rSCAN predicts that C1 Ge1 Si3 Sn1 [Cm, No. 8] (remark: doubtful: it includes the strain energy of another functional's geometry) has an excess enthalpy over a mechanical mixture of Cm Si3Ge2Sn and Cm Si3C2Sn of 57.20 meV atom⁻¹.
RPBE gives C1 Ge3 Si6 Sn2 [Cm, No. 8] (remark: doubtful: it includes the strain energy of another functional's geometry) an excess enthalpy over a mechanical mixture of Cm Si3Ge2Sn and Cm Si3C2Sn of 55.98 meV atom⁻¹.